DFT results

initially clean Cu(110) with 2.8 Cl atoms added per nm², recoil ejection of Cl from the surface, momentum imparted along the outward normal to the topmost atom, Cl, held to the surface by 2 Cl-Cu bonds, 0.72 nm² surface cell at 0 K by RPBE on r²SCAN geometries (remark: the same calculation in r2SCAN missed its lab check on differences between elements' cohesive energies) => energy to remove a neutral Cl atom to infinity without relaxation 3.18 eV
orthorhombic titanium disilicide (space group #70), Ru diffusing interstitially, lattice parameters a < b < c by RPBE on r²SCAN geometries (remark: not checked against measurements) => activation energy for migration in the [110] direction 0.41 eV, activation energy for migration in three dimensions 0.48 eV, E_sol of Ru at the highest saddle point (μ_Ru = E_bulk) 2.64 eV
monoclinic hafnia, H_i-W_Hf associate, charge -1, C1 symmetry, local vibrational mode: the highest of 2, mainly a stretch of W-H by HSE06 at r²SCAN's lattice => harmonic vibrational wavenumber 2212 cm⁻¹
InGaZnO4 quenched into the amorphous state at 270 K ps⁻¹, Ga atom (bonded to 4 O; 3.60 Å from the defect) at interstitial H (charge +1; as a hydroxyl; nearest metals Ga at 2.3 Å, Zn at 2.5 Å, Zn at 2.7 Å, In at 2.8 Å and In at 3.5 Å) by r²SCAN (remark: such values missed their lab check; a learned potential made the glass; includes a lasting rearrangement of the glass) => ⁷¹Ga quadrupolar coupling constant C_Q 8.4 MHz, η_Q 0.66
180° domain wall of (100) orientation in ZrO2 in its polar orthorhombic Pca2_1 structure, with the tetragonal pattern reversed and the polar layers in register, at -2% biaxial strain across the polar axis by r²SCAN (remark: not checked against measurements) => wall energy 161.9 mJ/m², barrier for the whole wall to move one step with oxygen crossing the cation plane 34.8 mJ/m², change in polarization across the wall, with oxygen crossing the cation plane 130.9 μC/cm2
SiH2Cl on the Si-terminated tetragonal MoSi2(112) surface at an initial O coverage of 12.1 atoms/nm², A = 1.24 nm² by optB88-vdW//rev-vdW-DF2 (remark: the same calculation in rev-vdW-DF2 missed its lab check on clean surfaces; the surface itself rearranges; an adsorbed state may be short-lived; the layer has a lower arrangement that the search missed; may include a further rebuilding of the surface) => shift in adsorption energy vs. the clean surface (positive if weaker) 0.46 eV
the gas-phase silylation NbF5 + SiH4 → Nb(SiH3)F4 + HF by transition-state theory with Eckart tunneling on ωB97M-V//ωB97X-D3(BJ) (remark: not checked against measurements) => log10 of the bimolecular rate constant in cm³/(molecule·s) at 100 °C (high-pressure limit) -38.1, log10 of the bimolecular rate constant in cm³/(molecule·s) at 200 °C (high-pressure limit) -32.7, log10 of the bimolecular rate constant in cm³/(molecule·s) at 300 °C (high-pressure limit) -29.1, log10 of the bimolecular rate constant in cm³/(molecule·s) at 400 °C (high-pressure limit) -26.6
the reaction Mo((CH3)3CN)2(HN(CH3)2)N* → Mo((CH3)3CN)2N* + HN(CH3)2* on Mo/N-terminated β-Mo2N(001) by rev-vdW-DF2 (remark: this method puts whole depositions too far uphill; the program warned about an electronic state) => ΔE of reaction with adsorbates at infinite separation -0.75 eV
CsCl-type YAg, r2SCAN-relaxed structure by r²SCAN + spin-orbit coupling => product of bulk resistivity and electron mean free path, ρ₀λ, for constant mean free path 12.6 ×10⁻¹⁶ Ω m²
the gas-phase dissociative ionization e⁻ + Rh(PMe3) → Rh⁺ + PMe3 + 2 e⁻ by B2GP-PLYP-D3(BJ)//ωB97X-D3(BJ) (remark: not checked against measurements; an atom's spin-orbit lowering may be too small) => thermochemical onset at 0 K 9.83 eV
SrTiO3 (perovskite, 4 f.u. cell, 3 Ba in place of Sr), lowest arrangement found, (110) film at 0% biaxial strain, space group Pm by HSE06 on r²SCAN+rVV10 geometries (remark: not checked against measurements; for one orientation of the dopants) => computed bandgap 3.75 eV
bare m-WO3(001) with adsorbed MoO2Cl2, 0.92 intact molecules per nm² by r²SCAN+rVV10 => adsorbate net charge from Bader analysis 0.01 e, ΔE_vac on adsorption -0.01 eV
H-covered Si(001)-2×1, with one P atom in the nearest like top site that isn't bonded to the site, reaction H* + H* → H2(g) (recombinative desorption) at neighbouring atoms of two dimers in one row (Si-H and Si-H), no H on P, 2.36 nm² cell by RPBE//r²SCAN+rVV10 (remark: not checked against measurements) => ΔE_rxn (separated products) 2.09 eV, E_rxn, adsorbed final state, no desorption 2.10 eV, desorption energy E_des (gaseous product) -0.02 eV
amorphous In-Ga oxide (In:Ga = 1:1), O atom (bonded to 2 In and 1 Ga at 1.85 to 2.14 Å), defect-free, quenched sample 3 by r²SCAN with semicore states (remark: such values missed their lab check; a learned potential made the glass) => NQCC C_Q for ¹⁷O 3.88 MHz
diamond cubic Si (space group Fd-3m), Mn on Si's site, charge -1, spin 2, about Cs symmetry, nucleus: Mn with 4 Si at 2.43 to 2.47 Å, part of the defect and with the most spin by PBEsol on HSE06 geometries (remark: not checked against measurements; may be spin-contaminated) => ⁵⁵Mn quadrupole coupling constant C_Q 52.6 MHz
tetragonal (P42/nmc) HfO2 with Lu on 3.12% of the cation sites and Ta on 3.12% of the cation sites, stress-free, one quasi-random Hf30LuTaO64 cell by r²SCAN+rVV10 => ECN of Lu 7.4, d_mean(Lu), bond length 2.261 Å, ECN of Hf 6.6, d_mean(Hf), bond length 2.136 Å, ECN of Ta 5.0, d_mean(Ta), bond length 1.965 Å
SiH* dissociation into H* and Si* on O-covered Ru(0001) (11.8 O atoms nm⁻²), A = 1.02 nm² by rev-vdW-DF2 (remark: not checked against measurements) => ΔE of reaction with adsorbates at infinite separation 0.39 eV
gas-phase ion-pair formation e⁻ + ZnMe(NSi2H6) → Zn(NSi2H6)⁻ + CH3⁺ + e⁻ by ωB97M-V//ωB97X-D3(BJ) (remark: not checked against measurements) => thermochemical onset at 0 K 10.89 eV
amorphous Al2O3 with a surface OH density of 7.2 nm⁻², C atom (bonded to 3 H and C) of intact adsorbed EtCOOH, surface coverage 0.90 nm⁻² by PBEsol ΔSCF on r²SCAN+rVV10 geometries (remark: not checked against measurements; one small patch, and a learned potential made the glass; the surface is metastable, as it has a lower form) => core-level C 1s binding-energy shift (relative to C bonded to 3 H and C in gaseous EtCOOH) -0.46 eV
clean Mo(110), MoOCl4 adsorbed on a full inhibitor layer of acetic acid (bound by AcOH → C2H3O* + O* + ½ H2; 3.9 per nm²), cell footprint 1.54 nm², gas pressure set to 10 Pa by transition-state theory on r²SCAN+rVV10 (remark: not checked against measurements; with estimated vibrations) => log10 of the equilibrium fractional coverage by the intact molecule at 400 °C, ignoring reactions 0.0
am-Ga2O3, Ga atom (bonded to 5 O at 1.84 to 2.06 Å), quenched, defect-free, sample ID 1 by r²SCAN with semicore states (remark: such values missed their lab check; a learned potential made the glass) => ⁷¹Ga quadrupolar coupling constant C_Q 15.3 MHz
α-quartz SiO2(0001) with 9.7 geminal silanols per nm², etch step (*O)2SiF2 + FNO(g) → (*O)SiF3 + *ONO (FNO breaking the Si-O back bond), 1.44 nm² cell by r²SCAN+rVV10 => d(Si–F) of the new bond in the product 1.58 Å, d(O–N) of the new bond in the product 1.53 Å
gas-phase dissociative ionization e⁻ + Ir(OMe)3 → Ir(OMe)2 + OCH3⁺ (rearranged) + 2 e⁻ by PBE0-D3(BJ)//ωB97X-D3(BJ) (remark: not checked against measurements; a ground state's spin is unsure) => thermochemical onset at 0 K 10.06 eV
TaSi2 (space group P6222), randomly placed Si vacancies, 5.8 per 100 lattice sites, or 9% of the Si sites by GGA-PBEsol => Fermi-level DOS per atom 0.34 states/(eV atom)
gaseous C2H6, name: ethane by binary-encounter-Bethe (BEB) theory on Hartree-Fock orbitals with an ωB97M-V threshold (remark: not checked against measurements) => k_iz (Maxwellian, T_e = 2 eV) 6.8e-17 m³/s, k_iz (Maxwellian, T_e = 3 eV) 7.7e-16 m³/s, k_iz (Maxwellian, T_e = 5 eV) 6.4e-15 m³/s, k_iz (Maxwellian, T_e = 10 eV) 3.9e-14 m³/s
elementary step CH3CH2CH2* + * → CH3CH2CH* + H* on Ir(111) by harmonic transition-state theory on RPBE//rev-vdW-DF2 => lg(k_fwd/s⁻¹) at 200 °C 10.5, lg(k_fwd/s⁻¹) at 300 °C 11.0, lg(k_fwd/s⁻¹) at 400 °C 11.3, log10 of the reverse rate constant in s⁻¹ at 300 °C, per site at unit coverages 9.0
clean W(110), reaction Mo(C6H6)2 → C12H11Mo* + H* (by C-H scission), supercell area of 1.13 nm² by RPBE//r²SCAN+rVV10 (remark: r2SCAN+rVV10 missed its lab check on barriers; a structure isn't fully relaxed; crowded by its periodic images) => transition-state level, with the zero of energy at the separated reactants -0.47 eV
clean (110) facet of rutile-structured TiO2, etch step Br2(g) → Br (on 1 O) + Br (on 1 Ti) (Br2 breaking its Br-Br bond), cell area 1.15 nm² by rev-vdW-DF2//r²SCAN+rVV10 (remark: not checked against measurements; sensitive to the slab's thickness) => binding energy of the reactant on the surface before reaction (negative if bound) -0.56 eV, reaction energy with the separated reactants as the zero of energy -0.23 eV
gaseous TiCl2(OtBu)⁻, triplet, anion of: (tert-butoxo)dichlorotitanium by B2GP-PLYP-D3(BJ)//ωB97X-D3(BJ) (remark: the singlet is spin-contaminated, so the true gap may differ much) => relative electronic energy of the singlet (triplet = 0) 0.26 eV
gaseous Si(O)MeF⁺, doublet, cation of: fluoro(methyl)oxosilicon by ωB97X-D3(BJ) => distance between the silicon and oxygen atoms 1.622 Å, distance between the silicon and carbon atoms 1.805 Å, distance between the silicon and fluorine atoms 1.542 Å, bond angle ∠(C–Si–F) 124 °, bond angle ∠(C–Si–O) 122 °, bond angle ∠(F–Si–O) 113 °
amorphous oxide with a metal composition of In:Ga:Zn = 3:2:1, O atom (bonded to 2 In and 1 Ga; 3.45 Å from the defect) at interstitial H (charge -1; as a hydroxyl; nearest metals Ga at 2.4 Å, In at 2.8 Å, In at 2.9 Å, In at 3.1 Å and Ga at 3.1 Å) by LAK on r²SCAN geometries (remark: such values missed their lab check; a learned potential made the glass; metals trap two of the electrons, and in HSE06 such forms are almost never as stable as charge +1; includes a lasting rearrangement of the glass) => NQCC C_Q for ¹⁷O 4.62 MHz
gaseous GeH3I, name: iodogermane by ωB97M-V//ωB97X-D3(BJ) => vertical ionization potential 9.50 eV